First-principles data

orthorhombic ordered TiGa$_{0.5}$Al$_{0.5}$ [Pmmm], (110) surface plane, 9.3 Å film by DFT-PBE -> workfunction 4.28 eV
Pd2BiSb [P-6m2], (11-20) surface, 4.2 Å film by r²SCAN+rVV10 -> workfunction 4.11 eV
orthorhombic WTaN$_{2}$ [Imm2], (100) surface plane, 5.8 Å film by DFT (r2SCAN) -> workfunction 4.61 eV
CoPt, (001) film, about 9 Å thick ({10-10} on the underlying hexagonal axes), with Si for the outermost Pt by DFT-PBEsol -> workfunction 5.06 eV
HfTiSi4 [Amm2], (010) surface, 3.6 Å film by DFT-PBEsol -> workfunction 4.62 eV
orthorhombic AuZnGe$_{2}$ [Pmn2$_{1}$], (010) surface plane, 13.0 Å film by DFT (LDA) -> workfunction 4.55 eV
ordered AlSe$_{0.5}$S$_{0.5}$, Cd replacing Al (next to 1 Al and 3 S) in a sheet, 12.5% Cd by DFT-PBEsol (remark: doubtful) -> workfunction 6.04 eV
TiMoP2 [Imm2], (010) surface, 6.6 Å film by DFT (LDA) -> workfunction 4.63 eV